Computed values

crystal  case  method  remark  ¹¹⁵In C_Q [MHz]
amorphous InGaZnO4 (cooled at 3 K/ps)  In atom (bonded to 5 O and 1 H; to 5 O without the defect; 1.95 Å from the defect) at interstitial H (charge -1; as H on metal; nearest metals Zn at 1.7 Å, In at 2.0 Å, Ga at 2.4 Å, Zn at 3.0 Å and Ga at 3.1 Å)  LAK on r2SCAN geometries  such values missed their lab check, which had only other elements; a learned potential made the glass; usually not the lowest form at this charge; the sign means little, as η is near 1  222